{"formula": "NiSi2 (111) surface", "sg": "Fm-3m, no. 225", "case": "9.3 Å thick film", "xc": "LDA", "vacuum work function [eV]": 4.70, "experiment": "NiSi2 (Fm-3m): work function 5.03 eV"}
{"formula": "Pd", "case": "(001) film, about 10 Å thick, with Cu for the outermost Pd", "xc": "GGA-PBEsol", "vacuum work function [eV]": 4.59}
{"formula": "CoNiB2 (100) surface", "sg": "Pmn2_1, no. 31", "case": "4.5 Å thick film", "xc": "GGA-PBEsol", "vacuum work function [eV]": 5.35}
{"formula": "orthorhombic PtSi (001) surface", "sg": "Pnma, no. 62", "case": "12.0 Å thick film", "xc": "LDA", "vacuum work function [eV]": 4.93, "experiment": "PtSi (Pnma): work function 4.97 eV"}
{"formula": "NiAs-type CrTe (11-20) surface", "case": "8.1 Å thick film", "xc": "GGA-PBEsol", "vacuum work function [eV]": 4.30}
{"formula": "HfRu", "case": "film with its surfaces parallel to the (110) planes, ~11 Å thick, outermost Hf replaced by Be", "xc": "r²SCAN", "vacuum work function [eV]": 4.35}
{"formula": "La2AgCuSi2 (11-20) surface", "sg": "P-6m2, no. 187", "case": "8.5 Å thick film", "xc": "GGA-PBEsol", "vacuum work function [eV]": 3.45}
{"formula": "Cu2CdSn (11-20) surface", "sg": "P-6m2, no. 187", "case": "8.4 Å thick film", "xc": "GGA-PBEsol", "vacuum work function [eV]": 4.37}
{"formula": "In", "case": "(001) film, about 12 Å thick, with Sc for the outermost In", "xc": "GGA-PBEsol", "vacuum work function [eV]": 3.21}
{"formula": "ZrSnS2TeSe", "case": "isolated sheet", "xc": "GGA-PBE", "remark": "doubtful", "vacuum work function [eV]": 5.16}
{"formula": "Ti2NP (11-20) surface", "sg": "R-3m, no. 166", "case": "6.4 Å thick film", "xc": "GGA-PBE", "vacuum work function [eV]": 4.02}
{"formula": "PtNiGe2 (100) surface", "sg": "Pmn2_1, no. 31", "case": "5.4 Å thick film", "xc": "optB86b-vdW", "vacuum work function [eV]": 4.74}
{"formula": "SnGeSb4Se8", "sg": "Cm, no. 8", "case": "isolated sheet, 2L", "xc": "PBE+D3(BJ)", "remark": "doubtful", "vacuum work function [eV]": 5.46}
{"formula": "FePd (10-10) surface", "sg": "R-3m, no. 166", "case": "6.3 Å thick film", "xc": "GGA-PBE", "vacuum work function [eV]": 4.70}
{"formula": "ZnGeN2 (10-10) surface", "sg": "R-3m, no. 166", "case": "5.1 Å thick film", "xc": "HSE06+D3(BJ)", "vacuum work function [eV]": 5.74}
{"formula": "Ni2ZnGa", "case": "film with its surfaces parallel to the (110) planes, ~8 Å thick, outermost Ga replaced by Si", "xc": "GGA-PBE", "vacuum work function [eV]": 4.77}